Within revTPSS, HgCdSTe (R3m, No. 160) is found to have a formation energy of -0.21 eV/atom.

Ba2MgH6 (P-3m1, No. 164) was studied in DFT-PBEsol, where its formation energy equals -0.52 eV/atom.

Mo3S3Se2Te (Cm, No. 8) was studied in r2SCAN+rVV10, where its formation energy equals -0.82 eV/atom.

NaRhF6 (R-3, No. 148) was studied in WC, where its formation energy equals -1.90 eV/atom.

Within rVV10, ordered VS1.25Te0.75 (P3m1, No. 156) is found to have a formation energy of -0.67 eV/atom.

Within r2SCAN+D3(BJ), Hf3Sb (Pm-3n, No. 223) is found to have a formation energy of -0.32 eV/atom.

Ba2Sr2Ca4Si3Ge (I4mm) was studied in DFT-PBEsol, where its formation energy equals -0.48 eV/atom.

In5AlN3As3 (P3m1, No. 156) was studied in PET-OMat-S (machine-learned potential), where its formation energy equals 0.04 eV/atom.

LaScCu2O4 (P-3m1) was studied in hybrid DFT (HSE06), where its formation energy equals -2.39 eV/atom.

Within DFT-PBEsol, Nb2Co3Ni3 (C222, No. 21) is found to have a formation energy of -0.21 eV/atom.

Within SevenNet-l3i5 (machine-learned potential), Cu2MnGeS2Te2 (Fmm2, No. 42) is found to have a formation energy of -0.24 eV/atom.

RaAlInBr6 (R3) was studied in rVV10, where its formation energy equals -1.51 eV/atom.

Within RPA@r2SCAN, Pb3SnO6 (R-3, No. 148) is found to have a formation energy of -1.32 eV/atom.

Ba3Mg3AsP2H3 (R3) was studied in MACE-MPA-0 (machine-learned potential), where its formation energy equals -0.82 eV/atom.

NaAg2ScCl6 (R3) was studied in PET-OMat-S (machine-learned potential), where its formation energy equals -1.55 eV/atom.

Within DFT (r2SCAN), ordered SrAl0.5In1.5 (Cm, No. 8) is found to have a formation energy of -0.52 eV/atom.

ordered Sr0.5Ca0.5O2 (P2/c, No. 13) was studied in BLYP+D3(BJ), where its formation energy equals -2.37 eV/atom.

CaMn2Sn2 (I4/mmm) was studied in SCAN+rVV10, where its formation energy equals -0.37 eV/atom.

Within DFT-PBEsol, In3Ga2P2Sb3 (C2, No. 5) is found to have a formation energy of -0.14 eV/atom.

ScBiAs2O8 (Pnc2, No. 30) was studied in DFT (LDA), where its formation energy equals -2.07 eV/atom.

Nb2PtNi (I4/mmm) was studied in PET-OMat-S (machine-learned potential), where its formation energy equals -0.40 eV/atom.

Within DFT (r2SCAN), TiPtAl2 (P4/mmm, No. 123) is found to have a formation energy of -0.84 eV/atom.

Within MACE-MPA-0 (machine-learned potential), Hf3Co6AlIn2 (Immm, No. 71) is found to have a formation energy of -0.38 eV/atom.

Within MS2, TaHfWMo (F-43m) is found to have a formation energy of 0.00 eV/atom.

Within SevenNet-l3i5 (machine-learned potential), SrPd2Al (P63/mmc) is found to have a formation energy of -0.75 eV/atom.

W2SnSeS4Te (Cm, No. 8) was studied in r2SCAN+rVV10, where its formation energy equals -0.46 eV/atom.

Within rVV10, Sn4S3SeTe4 (P3m1, No. 156) is found to have a formation energy of -0.20 eV/atom.

Within AM05, WNi3 (I4/mmm) is found to have a formation energy of -0.11 eV/atom.

Within rev-vdW-DF2, KNaYScTe4 (P2/m, No. 10) is found to have a formation energy of -1.33 eV/atom.

CaAg5 (F-43m, No. 216) was studied in r2SCAN-L, where its formation energy equals -0.14 eV/atom.

Li3CaRu2Ga6 (R3m) was studied in SOGGA, where its formation energy equals -0.32 eV/atom.

Mg4CuAl (I422, No. 97) was studied in DFT-PBEsol, where its formation energy equals -0.04 eV/atom.